HgCd₇Al₈Sb₈Te₈(321) slab in P1, no. 1; DFT (r2SCAN); surface energy σ: 0.41 J/m2
MnCoGa in P3̄m1, no. 164; DFT (r2SCAN); ρ_calc: 7.99 g cm⁻³; decomposition energy (negative if stable): 24 meV atom⁻¹; E_coh: 3.83 eV per atom; electronic DOS g(E_F): 0.51 per eV per atom
W₂AlB₂ in P4/mbm, no. 127; DFT (r2SCAN); crystal elongation from the Wulff construction: 1.18; flatness of the equilibrium crystal shape: 1; Wulff area ratio A_{hkl}/A_total for the dominant form: 48 %; weighted surface energy of the Wulff shape: 2.682 J/m2; E_form (5 nm NP): -0.112 eV per atom; equilibrium morphology sphericity: 0.94
A15 Mo3Si in Pm-3n; DFT (r2SCAN); enthalpy of formation: -0.33 eV per atom [expt.: formation enthalpy -113 kJ/mol]
CaMg₂Ga₄ in C2/c, no. 15; DFT (r2SCAN); G-modulus: 30 GPa; Young's modulus of elasticity: 76 GPa
TaNb₅C₆ in C2/m, no. 12, neutral C vacancy, carbon chemical potential at its upper limit; DFT (r2SCAN); formation energy E_f: 0.17 eV
Ti₅VIr₆(123) slab in Immm, no. 71; DFT (r2SCAN); work function: 4.43 eV
Bi₁₄Mo₅O₃₆ in C2, no. 5, H at an interstitial site; r2SCAN, against HSE06's band edges; acceptor energy level E_A measured from the top of the valence band: 2.84 eV; formation energy of H_i⁺ at the VBM relative to H₂ gas: -1.51 eV
PdIn₂ in Fm3̄m, no. 225; r2SCAN+rVV10; enthalpy of formation: -0.47 eV per atom
ZnInSiAs₃ in Cm, no. 8; r2SCAN+rVV10; bulk modulus K: 71 GPa
NbIrTe₅ in Cmcm, no. 63; r2SCAN+rVV10; enthalpy of formation: -0.35 eV per atom
alpha-La(101̄2) slab; DFT (r2SCAN); work function: 2.89 eV [expt.: La (A3 (hexagonal), P63/mmc): work function 3.3 eV (thermionic emission)]